Calculated properties

| compound | space group | system | functional | volume [Å³/atom] |
|---|---|---|---|---|
| TiZrGe | P-62m | - | PET-MAD-S 1.6 (machine-learned potential) | 18.7 |
| CoRh8 | I4/mmm | external pressure of 4 GPa | PBEsol | 13.0 |